Calculated properties

[DFT (r2SCAN)] H-substituted O site in an a-ZrO₂ stack with TiN(001) electrodes on both sides and 5.2 more O per square nanometre, distance to the outermost electrode plane 1.9 Å, interface 1, neighbours: 1 Ti, 2 Zr, sheet density 8.6×10¹³ cm⁻² (remark: one site in one model; includes a wider rearrangement of the stack; not checked against measurements): formation energy at the electrode's Fermi level (against H2 molecules and O2 molecules) = 4.49 eV
[r2SCAN with a full core hole] amorphous In-Ga-Zn-O (In:Ga:Zn = 1:2:1), O atom (neighbours Ga at 1.82 Å (which has 4 O), Ga at 1.94 Å (5 O), In at 2.05 Å (5 O)), quenched structure 7, no defects, broadening of 1 eV, energy axis shifted so the ZnO peak matches experiment (remark: not checked against measurements; a learned potential made the glass): peak cross-section of the O K-edge absorption (1st of 3 peaks) = 0.96 Mb, peak cross-section of the O K-edge absorption (2nd of 3 peaks) = 0.88 Mb, peak cross-section of the O K-edge absorption (3rd of 3 peaks) = 0.56 Mb